Calculated properties

Within r2SCAN, ScAgIn (P-6m2) is found to have a density of states at the Fermi level of 0.59 per eV per atom.
monoclinic NiPtTe4 (No. 10) was studied in HSE06, where its theoretical bandgap equals 0.00 eV.
tetragonal Hf3Sb (No. 82) was studied in r2SCAN, where its bare plasma frequency ωpl equals 1.45 eV, its RMS Fermi velocity equals 1.79 ×10⁵ m/s, its ρλ equals 46.1 ×10⁻¹⁶ Ω m², its lowest Drude plasma frequency equals 1.17 eV, its maximum plasma frequency equals 1.88 eV and its figure of merit ρλ along the optimal transport axis equals 29.8 ×10⁻¹⁶ Ω m².
Within r2SCAN, orthorhombic Y6Fe2Ga (No. 71) is found to have a mean Bader charge on yttrium atoms of 1.04 e, a mean Bader charge on iron atoms of -1.94 e and a mean Bader charge on gallium atoms of -2.39 e.